First-principles data

In2Ag2Se3S (space group Pc) / WC (remark: doubtful: the gap is so narrow that the bands may be inverted) / average electron effective mass: 0.04 m0
Cd3HgSe2S2 (space group Amm2) / HSE06 / average electron effective mass: 0.11 m0